PBEsol run on tetragonal TaBe2B2 [I4/mmm], compare: mixture finished: PBEsol equilibrium volume = 8.50 Å³ per atom, formation energy calculated with the PBEsol functional = -0.436 eV per atom
r2SCAN+rVV10 run on monoclinic In3AsSe3 [Cm] finished: electron effective mass = 0.13 m0
DD-r2SCANH with spin-orbit coupling run on β-trimagnesium diarsenide [P-3m1] finished: computed band gap Eg = 1.9 eV [expt.: Mg3As2 (cubic, Ia-3): band gap 2.6 eV]
r2SCAN run on orthorhombic BaPd [Cmcm] finished: formation energy = -0.6 eV per atom